{"formula": "the reaction CCHCHCHCO* → CHCHCHC* + CO* on Rh(100)", "xc": "harmonic transition-state theory on r2SCAN+rVV10//rev-vdW-DF2", "remark": "the same calculation in rev-vdW-DF2 missed its lab check on barriers", "log10(k1/s⁻¹), forward step, T = 200 °C": 9.1, "log10(k1/s⁻¹), forward step, T = 300 °C": 9.9, "log10(k1/s⁻¹), forward step, T = 400 °C": 10.5, "log10 of the reverse rate constant in s⁻¹ at 300 °C, per site at unit coverages": 2.2}
{"formula": "the reaction H2O* + F* → HF* + OH* on Ru(0001) precovered with 11.8 F per nm²", "case": "1.02 nm² cell", "xc": "harmonic transition-state theory on r2SCAN+rVV10//rev-vdW-DF2", "remark": "the same calculation in rev-vdW-DF2 missed its lab check on clean surfaces' barriers", "log10 of the forward reaction rate per site in s⁻¹ at unit coverages and 200 °C": 4.4, "log10 of the forward reaction rate per site in s⁻¹ at unit coverages and 300 °C": 5.9, "log10 of the forward reaction rate per site in s⁻¹ at unit coverages and 400 °C": 6.9}
{"formula": "reaction Mo(PhEt)2* → Mo(PhEt)* + PhEt* on Mo(321) precovered with 0.6 PhEt per nm²", "case": "1.67 nm² cell, PhEt: ethylbenzene", "xc": "harmonic transition-state theory on rev-vdW-DF2", "remark": "this method missed its lab check on clean surfaces' barriers; an adsorbate's ring lies on the surface, and has nearly left its metal; may be too fast, as any rise to the separated fragments isn't counted", "log10(k1/s⁻¹), forward step, T = 200 °C": 8.7, "log10(k1/s⁻¹), forward step, T = 300 °C": 9.5, "log10(k1/s⁻¹), forward step, T = 400 °C": 10.1}
{"formula": "reaction Ir(hfac)(CO)2* → Ir(CO)2* + hfac* on Ir(111) precovered with 5.6 NH per nm²", "case": "1.61 nm² cell, hfac: hexafluoroacetylacetonate", "xc": "harmonic transition-state theory on optB88-vdW//rev-vdW-DF2", "remark": "the same calculation in rev-vdW-DF2 missed its lab check on clean surfaces' barriers; the layer rearranges into a lower form than its reference; the layer has a lower arrangement that the search missed; the barrier may be too high, as the path starts above the reactants' lowest state; counts from the reactant's rearranged layer; the top may be too high, as its layer is in a higher form than the reactant's; the search may have missed a lower arrangement of the layer; may be too fast, as any rise to the separated fragments isn't counted", "log10(k1/s⁻¹), forward step, T = 200 °C": -5.6, "log10(k1/s⁻¹), forward step, T = 300 °C": -2.5, "log10(k1/s⁻¹), forward step, T = 400 °C": -0.3}